Calculated properties

Calculations on bulk ZnSe (F-43m) in which N substitutes for 6.25% of the Se (N_N = 1.4×10²¹ cm⁻³) (neutral dopants on a regular lattice, r2SCAN cell of the dopant-free crystal, SOC off) with TASK on r²SCAN geometries (remark: not checked against measurements) yield a dopant scattering strength for holes 0.21 eV from the band edge at scattering vector 0.78 Å⁻¹, as rms matrix element times cell volume of 2 eV Å³.
With LAK on r²SCAN geometries, we obtain for a Ga atom (bonded to 5 O; to 6 O without the defect; 2.40 Å from the defect) at an O vacancy (charge +2; the missing O was bonded to 1 In, 2 Ga and 1 Zn; nearest metals Ga at 1.9 Å, Zn at 2.2 Å, In at 2.3 Å, Ga at 2.4 Å and Ga at 3.5 Å) in amorphous In-Ga-Zn oxide (In:Ga:Zn = 1:4:1) (remark: such values missed their lab check; a learned potential made the glass; includes a lasting rearrangement of the glass) a nuclear quadrupole coupling constant C_Q of ⁷¹Ga of 16.0 MHz.
Calculations on one impact of a neutral 50 eV Ar atom on clean W(110) surface (incident axis tilted 55° from the surface normal, two top-layer W atoms 1.28 and 1.59 Å off axis, slab T = 0 K) with r²SCAN molecular dynamics (remark: one trajectory, not a mean) yield a maximum depth d_max of Ar below the topmost host atom (negative above it) of -1.47 Å, a closest approach d_min of the incident particle to any W atom of 1.63 Å and a largest kinetic energy acquired by a recoiling W atom of the target of 3.98 eV.
With r²SCAN+rVV10 on r²SCAN geometries, we obtain for one impact of a neutral 50 eV Ar atom on clean TiN(100) (incident at 75° from the normal, on a line that passes 1.24 Å from N at the top and 1.97 Å from Ti 0.2 Å below the top, slab at 0 K, at the moment of the greatest force on the projectile) (remark: not checked against measurements; one trajectory, not a mean) a relative potential energy (reference: substrate at rest, projectile far from the surface) of 4.85 eV.
With HSE06, we obtain for O substituting for Sb (OSb) in Al2SbAs [P-4m2, No. 115] (chemically ordered alloy) (remark: this method missed its lab check) a highest stable defect charge state of 1 e and a lowest stable charge state q of -1 e.
With PBEsol, we obtain for the band of the Si-O stretch of O bonded to Hf and Si (mixed with the Hf-O stretch of O bonded to Hf and Si; one mode per cell) at the reacting site after the step O-Hf(NEtMe)(OH)2* + H2O → O-Hf(OH)3* + HNEtMe (earlier: Hf(NEtMe)4 binds at O-H and loses NEtMe as HNEtMe, then H2O replaces the grafted group's NEtMe with OH, releasing HNEtMe (twice)) on α-cristobalite SiO2(101) with 4.9 single silanols per nm² (1.6 nm² cell) (remark: the product may have lower forms) an average bond length for the stretching mode of 1.619 Å.
With rev-vdW-DF2, we obtain for a parallel bilayer of H-WTe2 on SnS2 in AbC AbA stacking (sites lettered from the bottom, anions in capitals, strained to a common lattice) (remark: not checked against measurements; rough, as the gap is nearly or fully closed) a vacuum-aligned VBM (upper-side vacuum) of -4.979 eV and a CBM energy referenced to the top-surface vacuum level of -4.954 eV.
Calculations on ZrCl4/(2×2)-O/Pt(111) with a quarter monolayer of fcc-site O (non-dissociative adsorption, θ = 0.94 nm⁻²) with r²SCAN+rVV10 (remark: a bond of the surface opens) yield an E_def(surface) of 2.47 eV, an adsorbate strain energy (distortion/interaction analysis) of 2.24 eV, an interaction energy of adsorbate and substrate frozen in their adsorbed geometries of -6.89 eV, a nonlocal dispersion contribution to the adsorption energy of -0.78 eV, a zero-point vibrational energy difference upon adsorption of 0.03 eV and a highest harmonic vibrational frequency of the adsorbate of 705 1/cm.
Calculations on polar orthorhombic (Pca21) Hf0.5Zr0.5O2 with Sr on 6.25% of the cation sites and compensating vacancies on 3.12% of the O sites ((111) film at 0% biaxial strain, one quasi-random Hf15Zr15Sr2O62 cell, uniform polarization reversal with the polar and spacer layers swapping roles) with HSE06 on r²SCAN+rVV10 geometries (remark: not checked against measurements) yield a polarization switching barrier of 53.3 meV per formula unit.
Calculations on the reaction N2H4(g) → NH2* + NH2* (dissociative adsorption; NH2 goes to the Al adatom and NH2 to the N rest atom) at an adatom and the nearest rest atom (bare Al and bare N) on bare AlN(000-1)-2×2 surface with Al adatoms (surface cell area 1.00 nm²) with transition-state theory on r²SCAN+rVV10 (remark: this method missed its lab check on barriers) yield a log10 r (r in s⁻¹ per free site), from the gas phase at 1 Torr and 1600 °C of 4.6, a log10 of the rate constant in s⁻¹ from the adsorbed state at 1100 °C of 8.1, a log10 of the rate constant in s⁻¹ from the adsorbed state at 1350 °C of 8.8 and a log10 of the rate constant in s⁻¹ from the adsorbed state at 1600 °C of 9.3.
With binary-encounter-Bethe (BEB) theory on G0W0 levels//ωB97X-D3(BJ), we obtain for gaseous SnEt3Cl (name: chlorotriethyltin) (remark: not checked against measurements) an electron-impact total ionization cross section (TICS) at 70 eV of 26.2 Å², an electron-impact total ionization cross section (TICS) at 100 eV of 25.0 Å², an electron-impact total ionization cross section (TICS) at 200 eV of 19.2 Å², an electron-impact total ionization cross section (TICS) at 500 eV of 11.0 Å² and an electron-impact total ionization cross section (TICS) at 1000 eV of 6.58 Å².
Calculations on Bi substituting for Zr (BiZr) in ZrC [Fm-3m, No. 225] (Δμ_i ≤ 0 and vacancy E_f ≥ 0 as the only bounds on the rich limits, no limits from other compounds) with r2SCAN (remark: not checked against measurements) yield a Bi impurity formation energy in the Zr-rich limit, referenced to bulk Bi of 7.01 eV and a Bi impurity formation energy in the C-rich limit, referenced to bulk Bi of 5.86 eV.